According to WC, Sn2InN in No. 160 has a calculated electronic band gap of 0.00 eV.
At the PET-MAD-S 1.6+D3(BJ) (machine-learned potential) level, Ca3WO6 in No. 12 (+3% [100] uniaxial strain) shows an E(ε) − E(0) of 6.991 meV/atom and a stress along the uniaxial loading direction (positive for tension) of 5.715 GPa.
At the PBEsol level, CuGaSeS in No. 9 shows a me* of 0.08 m₀.
According to r²SCAN+D3(BJ)-ATM, CaAlAsO in No. 186 has a me* of 0.32 m₀.
According to r2SCAN, NaO3 in No. 4 (remark: without LO-TO splitting) has a highest phonon wavenumber at q = 0 (without LO–TO splitting) of 1083 cm^-1.
According to LAK, SnSi4C2Ge3 in Imm2 has an electronic DOS in a window of about ±0.2 eV centered on the Fermi energy of 0.107 states/eV per atom.
At the N12 level, MgAlGaSnAs4 in I-4 (at 4 GPa) (remark: without LO-TO splitting) shows a highest phonon wavenumber at q = 0 (without LO–TO splitting) of 362 cm^-1.
At the LDA level, PSF3 in No. 31 shows a hole eff. mass (directional harmonic avg.) of 1.621 m₀.
At the PBEsol0 level, NaGdSe2 in No. 166 ((0001) in-plane biaxial strain of -2.4%, no out-of-plane cell relaxation) shows a lowest ω_opt(Γ) (< 0 if imaginary) of 119.4 cm^-1.
According to MACE-MPA-0 (machine-learned potential), Mn2Pb in No. 194 has a volume of 18.2 A^3/atom.
According to MACE-MPA-0 (machine-learned potential), HfCrAg in No. 129 (using the HfNbAg cell parameters) has a lowest ω_opt(Γ) (< 0 if imaginary) of 22.20 cm^-1.
At the EV93 level, Sc2In3AlN6 in No. 65 shows a hole eff. mass (directional harmonic avg.) of 0.550 m₀.